Calculated properties

Formula & Space group & Case & Method & Result \\
\hline
tetragonal ZrTaAu$_8$ & P4/m & - & MACE-MPA-0 (machine-learned potential) & bulk modulus 156 GPa \\
trigonal Hf$_3$Zr$_2$TaN$_6$ & P3m1 & - & DFT (PBEsol) & elastic constant C33 566.9 GPa; elastic constant C44 139.3 GPa; Poisson's ratio (Hill average) 0.248; longitudinal speed of sound in a polycrystal 6.564 km/s; transverse speed of sound in a polycrystal 3.798 km/s; elastic Debye temperature 558.5 K \\
tetragonal BaMnAl$_6$ & P4/mmm & - & DFT-LDA & density of states within about 0.2 eV of the Fermi level 0.635 states/eV per atom; spin polarisation near the Fermi level -39.67 %; shear modulus (Hill average) 36.49 GPa; Young's modulus (Hill average) 93.19 GPa; elastic constant C11 116.6 GPa; elastic constant C12 31.43 GPa \\
tetragonal lutetium orthoniobate (LuNbO$_4$) & I4$_1$/amd & - & MACE-MPA-0+D3(BJ) (machine-learned potential) & formation energy -3.21 eV/atom \\
inverse perovskite Yb$_3$AlC & - & - & BEEF-vdW & density of states within about 0.2 eV of the Fermi level 1.622 states/eV per atom \\
triclinic iodine(III) chloride (ICl$_3$) & P$\bar{1}$ & at a pressure of 1.5 GPa & mTASK & hole mass (harmonic mean over directions) 2.007 m_e \\
monoclinic CuZn$_2$AlTe$_4$ & C2 & - & r²SCAN0 & calculated band gap 2.98 eV \\
CoNi4Si10 & C2/m & -1% uniaxial strain along [001] & r2SCAN meta-GGA & lattice constant a 12.55 Å; lattice constant b 3.801 Å; lattice constant c 9.176 Å; density 5.007 g/cm³; mean distance to the nearest neighbour 2.295 Å; shortest distance from Ni to its first shell of neighbours 2.296 Å \\